Calculated properties

orthorhombic Ni6BiSb (Cmmm, no. 65) by r2SCAN -> mean bond length at the Bi site for 12-fold coordination 2.660 Å